formula	space group	case	functional	remark	result	expt.
chalcopyrite AgGaS2	I-42d	temperature: 300	r²SCAN+rVV10	-	highest principal lattice thermal conductivity (LTC) at 300 K from an r2SCAN phonon BTE calculation 1.02 W/(m K); r2SCAN-BTE orientationally averaged lattice thermal conductivity at 300 K in the isotopically pure limit 0.97 W/(m K); τ_4ph⁻¹/τ_tot⁻¹ for heat-carrying modes (r2SCAN-BTE, T = 300 K) 34.0 %; cutoff MFP giving half of the total lattice thermal conductivity at 300 K by the BTE with the r2SCAN meta-GGA 6.4 nm; a-axis lattice thermal conductivity at 300 K (r2SCAN, phonon BTE) 1.02 W/(m K); lattice contribution to the thermal conductivity along b at 300 K (Boltzmann transport, r2SCAN meta-GGA) 1.02 W/(m K)	thermal conductivity = 1.5 W/(m K) (in the basal plane, 293 K)
chalcopyrite copper gallium sulfide	-	-	r²SCAN+rVV10	-	highest principal lattice thermal conductivity (LTC) at 300 K from an r2SCAN phonon BTE calculation 13.53 W/(m K)	-
stannite Cu2ZnSiTe4	I-42m	-	r²SCAN+rVV10	-	highest principal lattice thermal conductivity (LTC) at 300 K from an r2SCAN phonon BTE calculation 9.93 W/(m K)	-
Cu2InBSe4	I-4	-	DFT-r2SCAN	-	highest principal lattice thermal conductivity (LTC) at 300 K from an r2SCAN phonon BTE calculation 3.34 W/(m K)	-
PtSnO4	I41md	-	DFT-r2SCAN	-	highest principal lattice thermal conductivity (LTC) at 300 K from an r2SCAN phonon BTE calculation 24.90 W/(m K)	-
SrIn2As2	P2/m	-	DFT-r2SCAN	-	highest principal lattice thermal conductivity (LTC) at 300 K from an r2SCAN phonon BTE calculation 3.63 W/(m K)	-
Y3VO6	Cmc21	temperature: 300	DFT-r2SCAN	without scattering by spins	highest principal lattice thermal conductivity (LTC) at 300 K from an r2SCAN phonon BTE calculation 6.09 W/(m K); r2SCAN-BTE orientationally averaged lattice thermal conductivity at 300 K in the isotopically pure limit 4.70 W/(m K); a-axis lattice thermal conductivity at 300 K (r2SCAN, phonon BTE) 4.61 W/(m K); lattice contribution to the thermal conductivity along b at 300 K (Boltzmann transport, r2SCAN meta-GGA) 3.40 W/(m K); c-axis κ_lat at 300 K from first-principles Boltzmann transport (r²SCAN) 6.09 W/(m K)	-
Cu2BeSiTe4	I-42m	-	r²SCAN+rVV10	-	highest principal lattice thermal conductivity (LTC) at 300 K from an r2SCAN phonon BTE calculation 15.86 W/(m K)	-
ZrS2	P-3m1	-	r²SCAN+rVV10	-	highest principal lattice thermal conductivity (LTC) at 300 K from an r2SCAN phonon BTE calculation 16.70 W/(m K)	-
Al2GeSe	I-42d	-	DFT-r2SCAN	-	highest principal lattice thermal conductivity (LTC) at 300 K from an r2SCAN phonon BTE calculation 22.81 W/(m K)	-
Ag2ZnSiSe3S	Cm	-	DFT-r2SCAN	-	highest principal lattice thermal conductivity (LTC) at 300 K from an r2SCAN phonon BTE calculation 0.80 W/(m K)	-
MgZn2BeO4	I-42m	-	DFT-r2SCAN	-	highest principal lattice thermal conductivity (LTC) at 300 K from an r2SCAN phonon BTE calculation 30.17 W/(m K)	-
Bi2ScSe4Cl	C2/m	-	r²SCAN+rVV10	-	highest principal lattice thermal conductivity (LTC) at 300 K from an r2SCAN phonon BTE calculation 1.63 W/(m K)	-
La2ThSe5	Pnma	-	DFT-r2SCAN	-	highest principal lattice thermal conductivity (LTC) at 300 K from an r2SCAN phonon BTE calculation 1.74 W/(m K)	-
Cd3BeS4	Pmn21	temperature: 300	r²SCAN+rVV10	-	highest principal lattice thermal conductivity (LTC) at 300 K from an r2SCAN phonon BTE calculation 5.67 W/(m K); r2SCAN-BTE orientationally averaged lattice thermal conductivity at 300 K in the isotopically pure limit 5.43 W/(m K); τ_4ph⁻¹/τ_tot⁻¹ for heat-carrying modes (r2SCAN-BTE, T = 300 K) 14.5 %; cutoff MFP giving half of the total lattice thermal conductivity at 300 K by the BTE with the r2SCAN meta-GGA 135.8 nm; a-axis lattice thermal conductivity at 300 K (r2SCAN, phonon BTE) 5.67 W/(m K); lattice contribution to the thermal conductivity along b at 300 K (Boltzmann transport, r2SCAN meta-GGA) 4.70 W/(m K)	-
AgCuAl2Te2Se2	C2	-	r²SCAN+rVV10	-	highest principal lattice thermal conductivity (LTC) at 300 K from an r2SCAN phonon BTE calculation 2.18 W/(m K)	-